Simulation summary

1. C [Fd$\bar{3}$m], interstitial B (B$_{i}$), charge state +1, free-carrier scattering neglected: HSE06 (partly with r²SCAN force constants) + T-matrix and Boltzmann transport (remark: the same calculation in r2SCAN missed its lab check on dopants that give free carriers; rough, as it's largely extrapolated to long waves; from a small supercell, whose images affect the defect strongly) lattice thermal conductivity at 300 K for a defect concentration of 1 × 10²¹ cm⁻³ 203 W/(m·K)
2. CH3CH2CH2CH adsorbed on Co/Si-terminated CoSi(100): r²SCAN+rVV10//rev-vdW-DF2 (remark: the same calculation in rev-vdW-DF2 missed its lab check; the slab's lower magnetic state isn't used) E$_f$ (vs. CH$_4$(g), H$_2$(g)) 2.52 eV
3. cyclo[CH(O)CHCHCHCH]_ads → Cp_ads + O_ads on the (110) facet of W: optB88-vdW//rev-vdW-DF2 (remark: not checked against measurements) reaction energy relative to isolated adsorbed species, without coadsorbate interactions -1.49 eV
4. α-quartz SiO2 [P3221], Mg on Si's site next to interstitial H, net spin 0 μB at charge +1 and 1 μB at charge 0, in a metastable form at charge 0: r2SCAN meta-GGA (remark: it has rearranged away from the named sites; one vibration describes it poorly; such barriers missed their lab check, and real ones can be far lower) height of the crossing point above the initial-state minimum in the configuration coordinate diagram, hole capture at q = 0 0.46 eV
5. ZrB2 [P6/mmm], dissolved Co, rich limits set by the pure elements or spontaneous vacancies, ignoring other compounds: optB86b-vdW on r²SCAN geometries (remark: not checked against measurements; may not be converged with the cell's size; this route is in doubt) activation energy for interstitial diffusion at equilibrium under Zr-rich conditions, referenced to the most stable site 6.27 eV, activation energy for interstitial diffusion at equilibrium under B-rich conditions, referenced to the most stable site 5.94 eV
6. Si dangling bond with three Si back-bonds in the near-interface region of Si(001) covered by HfO$_2$, 0.6 Å into the Si from interface 1, the upper (001) face of Si against HfO2, total charge 0, reaction: among the atoms of Si• + HF, a step that breaks Si-Si, Hf-F and O-H and forms Si-F, Si-H and O-Hf: HISS (remark: one path at one site in one model; an end point may not be fully relaxed; not checked against measurements) initial-state energy relative to the isolated neutral dangling bond and gas-phase HF -0.83 eV, reaction energy at infinite separation of reactants and products 0.51 eV
7. monoclinic HfO2(010) between TiN(001) electrodes with 3.7 more O per nm², Ti atom (bonded to 2 O at 1.93 to 2.21 Å and 4 N at 2.02 to 2.25 Å; bonded to the added O; in the electrode's outer plane) at O on N's site (in the electrode's outer plane) in a stack: r²SCAN ΔSCF (remark: atoms' shifts narrowly missed their lab check; one small model of the interface) Ti 2p3/2 binding energy relative to the Fermi level, calibrated to one measured line 455.90 eV, Ti 2p CLS vs. the average BE in the defect-free electrode interior 0.93 eV
8. gaseous TiCp2(OEt)2: PBE0-D3(BJ) permanent dipole moment 0.59 D, highest occupied molecular orbital (HOMO) energy -6.11 eV, calculated ΔE$_{HOMO}$-LUMO 4.95 eV, zero point energy 815.7 kJ/mol, S⦵(298 K) 560 J/(mol K), harmonic frequency of the strongest IR band 1157 cm-1
9. free pair of neutral chlorine and platinum atoms, minimum-energy electronic state among those found: scalar-relativistic r²SCAN energy of the highest occupied orbital at an internuclear distance of 1.3 Å -5.11 eV, energy of the highest occupied orbital at an internuclear distance of 1.4 Å -5.13 eV, energy of the highest occupied orbital at an internuclear distance of 1.5 Å -5.23 eV, energy of the highest occupied orbital at an internuclear distance of 1.6 Å -5.37 eV, energy of the highest occupied orbital at an internuclear distance of 1.8 Å -5.70 eV, energy of the highest occupied orbital at an internuclear distance of 2 Å -6.00 eV
10. Pca2_1 HfO$_2$:Sn with 6.25% Sn on the cation sublattice and 1.56% uncompensated O vacancies on the O sublattice, cell and ions relaxed to zero stress, single Hf$_{30}$Sn$_2$O$_{63}$ SQS cell, single-domain state, 1 along the long axis, 3 along P measured from the fluorite phase: DFT-LDA (remark: not checked against measurements) C44 91 GPa, C55 93 GPa, C66 130 GPa
11. Sn$_2$PdCa [Cmcm], structure optimized with r2SCAN, axes chosen so that b > c > a: DFT (PBEsol) ballistic conductance per unit area across the (111) plane 0.438 ×10¹⁵ S/m²
12. non-crystalline AlOF, reaction Al* + 3 F* + 3 H(Me2amd)(g) → Al vacancy + Al(Me2amd)3(g) + 3 HF(g) (Me2amd = N,N'-dimethylacetamidinate) at a top Al atom (originally bonded to 4 F and 2 O), reconstructed surface, 1.39 nm² cell: r²SCAN+rVV10 (remark: this method missed its lab check on which materials etch; one site of one small amorphous model) total reaction energy per atom removed 6.52 eV